DFT results

r2SCAN meta-GGA predicts that interstitial H paired with interstitial O in Al [Fm-3m] (separated by 2.64 Å, 1 host atom adjacent to both, 4 Al around H, 4 Al around O, 108-site supercell) (remark: not checked against measurements) has a binding energy (positive for attraction) of 0.074 eV. RPBE on r2SCAN+rVV10 geometries gives one Ru atom on free-standing graphene with a four-atom vacancy (one C plus its three nearest neighbours removed) whose 6 rim atoms each carry one H (remark: the same calculation in r2SCAN+rVV10 missed its lab check; a lower state that displaces an atom of the sheet isn't counted) an E$_{bind}$ at the most favourable binding site, free-atom reference, positive when bound of 2.59 eV and an energy of the most strongly bound site measured from the adatom state on the pristine sheet of -1.67 eV. RPBE on r2SCAN+rVV10 geometries predicts that Mo/1T-SnS$_2$ monolayer with one upper-face S monovacancy (one Mo atom, no substrate) (remark: the same calculation in r2SCAN+rVV10 missed its lab check; may not be converged) has an E$_{bind}$ at the most favourable binding site, free-atom reference, positive when bound of 5.78 eV and an energy of the most strongly bound site measured from the adatom state on the pristine sheet of -2.12 eV. r2SCAN+rVV10 gives single Cu atom on free-standing monolayer 1H-MoS$_2$ with one S of the top layer substituted by O (remark: this method missed its lab check) an E$_{bind}$ at the most favourable binding site, free-atom reference, positive when bound of 1.79 eV, an energy at the penetration transition state, referenced to the free atom of 2.64 eV, an energy relative to bulk Cu at its deepest site of 2.35 eV, an E$_f$ of the penetration transition state (μ_Cu = bulk Cu) of 6.78 eV, an energy of the most strongly bound site measured from the adatom state on the pristine sheet of -0.01 eV and a ΔE$_{TS}$ for passing through the sheet (ref. adatom on pristine sheet) of 4.42 eV. HSE06+rVV10 on r2SCAN+rVV10 geometries gives Mo adatom on a free-standing 1H-MoSe$_2$ monolayer with a V_Se2 column vacancy (top and bottom Se of the same column missing) (remark: the same calculation in r2SCAN+rVV10 missed its lab check) an E$_{bind}$ at the most favourable binding site, free-atom reference, positive when bound of 4.03 eV, an energy at the penetration transition state, referenced to the free atom of -2.41 eV, an energy of the most strongly bound site measured from the adatom state on the pristine sheet of -3.02 eV and a ΔE$_{TS}$ for passing through the sheet (ref. adatom on pristine sheet) of -1.40 eV. HSE06+rVV10 on r2SCAN+rVV10 geometries gives one palladium atom on free-standing graphene with a six-atom hole (one ring) whose 6 rim atoms are replaced by oxygen (remark: the same calculation in r2SCAN+rVV10 missed its lab check) an E$_{bind}$ at the most favourable binding site, free-atom reference, positive when bound of 1.33 eV, an energy at the penetration transition state, referenced to the free atom of -0.28 eV, an energy of the most strongly bound site measured from the adatom state on the pristine sheet of -0.15 eV and a ΔE$_{TS}$ for passing through the sheet (ref. adatom on pristine sheet) of 0.90 eV. HSE06+rVV10 on r2SCAN+rVV10 geometries predicts that one Sr atom on suspended single-layer h-BN with a double vacancy (remark: the same calculation in r2SCAN+rVV10 missed its lab check) has an E$_{bind}$ at the most favourable binding site, free-atom reference, positive when bound of 6.39 eV, an energy at the penetration transition state, referenced to the free atom of -2.67 eV, an energy of the most strongly bound site measured from the adatom state on the pristine sheet of -6.16 eV and a ΔE$_{TS}$ for passing through the sheet (ref. adatom on pristine sheet) of -2.43 eV. RPBE on rescaled r2SCAN geometries gives the Mn_Cu + C_i defect complex in Cu [Fm-3m] (108-site supercell, pair separation 3.08 Å, 3 common host neighbors, C coordinated by 6 Cu) (remark: not checked against measurements) a binding energy (positive for attraction) of 0.031 eV. r2SCAN meta-GGA gives the defect pair formed by two off-centre O-on-Ir substitutionals in Ir [Fm-3m] (108-site supercell, 5.82 Å apart, on lattice sites 4.72 Å apart, sharing no host neighbours, each O beside 3 Ir) (remark: this method missed its lab check on indium's pairs in Cu and Ag; may include binding to the vacancy beside O; the interaction reaches far, so further shells and periodic images may matter) a binding energy (positive for attraction) of 0.080 eV. HSE06+rVV10 on r2SCAN+rVV10 geometries gives Zr (single atom) / free-standing pristine 1L 1T-PtS$_2$ (remark: the same calculation in r2SCAN+rVV10 missed its lab check) an E$_{bind}$ at the most favourable binding site, free-atom reference, positive when bound of 7.93 eV and an energy at the penetration transition state, referenced to the free atom of -5.01 eV. RPBE on r2SCAN+rVV10 geometries gives one K atom on free-standing pristine monolayer 1H-MoSe2 (remark: the same calculation in r2SCAN+rVV10 missed its lab check) an E$_{bind}$ at the most favourable binding site, free-atom reference, positive when bound of 0.87 eV and an energy at the penetration transition state, referenced to the free atom of 7.31 eV. rev-vdW-DF2 on r2SCAN+rVV10 geometries predicts that single Cr atom on freestanding 1H-WSe$_2$ monolayer with two adjacent Se vacancies in the top Se layer (remark: the same calculation in r2SCAN+rVV10 missed its lab check) has an E$_{bind}$ at the most favourable binding site, free-atom reference, positive when bound of 2.86 eV, an energy at the penetration transition state, referenced to the free atom of -0.27 eV, an energy of the most strongly bound site measured from the adatom state on the pristine sheet of -1.98 eV and a ΔE$_{TS}$ for passing through the sheet (ref. adatom on pristine sheet) of 0.61 eV.